[DFT-r2SCAN] tricopper silicide (Cu₃Si) (space group #47) (remark: metallic, and in good metals electrons carry most of the heat): electronic thermal conductivity κe at 300 K estimated using the Wiedemann-Franz law = 100 W/mK, B/G = 3.94, longitudinal wave speed cL = 5.22 km/s, shear wave velocity = 2.27 km/s, Debye velocity = 2.57 km/s, TD = 336 K, minimum lattice contribution to the thermal conductivity = 1.1 W/mK
[DFT-r2SCAN] antiperovskite Y₃SnC (remark: metallic, and in good metals electrons carry most of the heat): electronic thermal conductivity κe at 300 K estimated using the Wiedemann-Franz law = 22 W/mK, B/G = 1.28, longitudinal wave speed cL = 5.60 km/s, shear wave velocity = 3.46 km/s, Debye velocity = 3.82 km/s, TD = 398 K, minimum lattice contribution to the thermal conductivity = 0.85 W/mK
[DFT-r2SCAN] Sc₃RuPt₂Ga₃ (space group #189) (remark: metallic, and in good metals electrons carry most of the heat): electronic thermal conductivity κe at 300 K estimated using the Wiedemann-Franz law = 13 W/mK, B/G = 2.57, longitudinal wave speed cL = 4.78 km/s, shear wave velocity = 2.42 km/s, Debye velocity = 2.71 km/s, TD = 315 K, minimum lattice contribution to the thermal conductivity = 0.81 W/mK
[DFT-r2SCAN] CaLaAgAu (space group #216) (remark: metallic, and in good metals electrons carry most of the heat): electronic thermal conductivity κe at 300 K estimated using the Wiedemann-Franz law = 28 W/mK, B/G = 2.77, longitudinal wave speed cL = 3.34 km/s, shear wave velocity = 1.65 km/s, Debye velocity = 1.85 km/s, TD = 187 K, minimum lattice contribution to the thermal conductivity = 0.42 W/mK